Calculated properties

Calculations on AmLi6O6 in R-3m with DFT-r2SCAN yield a lithium electric field gradient (V_zz) of 0.145 ×10²¹ V/m², an EFG asymmetry parameter η at the Li site of 0.29, a Li quadrupolar coupling constant C_Q (absolute value) of 0.141 MHz, a frequency of the uppermost Li NQR line of 0.071 MHz, an oxygen electric field gradient (V_zz) of 5.36 ×10²¹ V/m² and an EFG asymmetry parameter η at the O site of 0.32.

Calculations on Sc9C2Bi3 in P-3m1 with DFT-r2SCAN yield a carbon electric field gradient (V_zz) of -0.03 ×10²¹ V/m².

Calculations on Co2GeAs in P21/c with DFT-r2SCAN yield a germanium electric field gradient (V_zz) of 7.93 ×10²¹ V/m², an EFG asymmetry parameter η at the Ge site of 0.93, a Ge quadrupolar coupling constant C_Q (absolute value) of 37.6 MHz, a frequency of the uppermost Ge NQR line of 5.80 MHz, an arsenic electric field gradient (V_zz) of -9.16 ×10²¹ V/m² and an EFG asymmetry parameter η at the As site of 0.66.

Calculations on Mg2BiSbO6 in R3 with DFT-r2SCAN yield a conduction-band effective mass of 0.76 m_e.

With DFT-r2SCAN, we obtain for AlIrY in Pbcm a total DOS at the Fermi energy calculated with SOC of 0.57 per eV per atom and a cohesion energy calculated with SO coupling of 5.66 eV/atom.

Calculations on PtCdLa2O6 in P21/c with DFT-r2SCAN yield a ΔH_f of -2.4 eV/atom.

With DFT-r2SCAN, we obtain for HfPd6Au in P4/mmm a total DOS at the Fermi energy calculated with SOC of 0.57 per eV per atom.

With r2SCAN+rVV10, we obtain for CuK2AsCl6 in C2 a m* of holes at 13° from the c-axis of 0.87 m_e, a hole effective mass along b of 1.4 m_e and a m_h at 13° to the (100) plane normal of 1.9 m_e.